First-principles data

| Formula | Symmetry | Case | Functional | Remark | Result |
|---|---|---|---|---|---|
| Tm2CuO4 | Cmce | - | r²SCAN | - | volume per atom 12.0 Å³/atom |
| orthorhombic perovskite GaSmO3 | - | - | GGA-PBE | 4f levels left out | calculated smallest direct band-gap energy E_g,dir 3.59 eV |
| Zn2CuCa2P3 | P6_3/mmc | gap: HSE06, wavelength: 589, thickness: 500 | r²SCAN | - | calculated Kane energy E_P of the lowest direct interband transition 0.00 eV |
| FeAl3O6 | Pna21 | - | r2SCAN+U | - | maximum local magnetic moment 3.71 μ_B; saturation magnetisation μ_0M_s 0.00 T; energy by which FM order is favored over the best competing order -148 meV per magnetic atom |
| BiAgCs2F6 | Fm-3m | - | r²SCAN | - | volume per atom 20.5 Å³/atom |
| weberite GaNiNa2F7 | - | - | r2SCAN+U | - | heat of formation -2.82 eV/atom |
| Ni3LiSi2O8 | C2/m | - | HSE | - | maximum local magnetic moment 1.67 μ_B; saturation magnetisation μ_0M_s 0.46 T; energy by which FM order is favored over the best competing order 2 meV per magnetic atom |
| In2SrPo4 | Cccm | - | HSE | - | calculated band gap 0.98 eV |